Calculated properties

| compound | symmetry | theory | computed electronic band gap [eV] |
|---|---|---|---|
| monoclinic CuHPO3·2H2O | P21/c | HSE06 hybrid DFT | 4.40 |
| orthorhombic Ba2ScGaTe5 | Cmc21 | HSE06 hybrid DFT | 1.19 |
| monoclinic MgTiAu6 | C2/m | r2SCAN meta-GGA | 0.00 |
| trigonal strontium phosphide (Sr3P2) | P-3m1 | HSE06 hybrid DFT | 1.36 |